Computed values

formula & symmetry & system & experimental value & functional & result \\
\hline
CaMgVI6 & P312 & - & - & DSH & largest spin moment on one atom 2.729 μB \\
MnO & Cmc21 & -3% biaxial strain in the (001) plane, other dimensions held & unstrained MnO (Fm-3m): ordered moment 4.79 μB (for Mn) & LDA+U & largest spin moment on one atom 4.407 μB; energy relative to the unstrained cell 20.59 meV/atom; mean in-plane stress, positive in tension -8.710 GPa \\